Calculated properties

Crystal, Space group, Case, Theory, Remark, Result, experiment
Zr2N2O, Immm, "V substituting for Zr, under +3% of biaxial strain in the (100) plane (on the ordered crystal's own axes), 10% V", GGA-PBEsol, -, calculated largest energy gap near the Fermi level 1.076 eV; calculated HOMO-LUMO gap 0.230 eV, -
potassium indium double tungstate, P-3m1, "neutral interstitial K, 36-atom supercell", HSE, -, calculated largest energy gap near the Fermi level 5.767 eV; calculated HOMO-LUMO gap 0.000 eV; net spin magnetization integrated over the cell 1 Bohr magnetons; highest spin moment of any atom 0.109 Bohr magnetons, -
LuHCl, -, two-dimensional crystal, HSE, -, calculated largest energy gap near the Fermi level 3.035 eV; calculated HOMO-LUMO gap 0.000 eV, -
BeCd3Te4, P-43m, "Au substituting for Be, 1 in 4", HSE, -, calculated largest energy gap near the Fermi level 1.645 eV; calculated HOMO-LUMO gap 0.000 eV, -
Cd2SeTe, Pmm2, "S substituting for Se (site 2 of 3), 1 in 6", HSE, -, calculated largest energy gap near the Fermi level 1.319 eV; calculated HOMO-LUMO gap 1.319 eV, -
Ba4PbSn3O12, Im-3m, -, HSE, doubtful, calculated largest energy gap near the Fermi level 1.587 eV, -
In2S3, R-3c, "Ge substituting for S, 1 in 18", GGA-PBEsol, -, calculated largest energy gap near the Fermi level 0.420 eV, undoped In2S3 (I41/amd): band gap 2.1 eV
berndtite (stannic sulfide), P-3m1, "Mn-for-Sn substitution, on 1 of 9 sublattice sites", LDA, -, calculated largest energy gap near the Fermi level 0.437 eV; calculated HOMO-LUMO gap 0.437 eV, SnS2 (P-3m1): band gap 2.1 eV (n-type)
CsScTl2Cl6, R3, "Rb-for-Cs substitution, on 1 of 4 sublattice sites", GGA-PBEsol, -, calculated largest energy gap near the Fermi level 3.458 eV; calculated HOMO-LUMO gap 3.458 eV, -
Rb2CoI4, P21/m, -, evGW@r2SCAN, -, calculated largest energy gap near the Fermi level 5.372 eV; calculated HOMO-LUMO gap 5.372 eV, -
YSc2AlN4, Cmmm, "neutral N vacancy defect (next to 1 Al, 4 Sc and 1 Y), 32-atom supercell", LDA, -, calculated largest energy gap near the Fermi level 0.318 eV; calculated HOMO-LUMO gap 0.000 eV, -
SbAsTe3, C2/m, -, HSE06+D3(BJ), -, calculated largest energy gap near the Fermi level 0.484 eV; calculated HOMO-LUMO gap 0.484 eV, -